Simulation summary

Within BEEF-vdW, orthorhombic CTiV [Pmn21] is found to have an average DOS within approximately ±0.2 eV of the Fermi level of 0.567 states/eV per atom. tetragonal Mg3SnTe4 [P4/mmm] was studied in PBEsol, where its Hill shear modulus equals 29.64 GPa, its modulus of elasticity (Hill average) equals 74.02 GPa, its C11 equals 85.21 GPa, its C12 equals 40.60 GPa, its C13 equals 20.35 GPa and its C33 equals 108.6 GPa.